Computed values

Compound & Symmetry & System & Functional & Mass per unit volume [g/cm3] & Cohesive energy [eV atom⁻¹] & DOS at the Fermi level [per eV per atom] \\
\hline
monoclinic nickel rhodium antimonide NiRh₂Sb₃ & P2₁/m & NM calculation & r2SCAN+rVV10 & 9.68 & 4.58 & 0.455 \\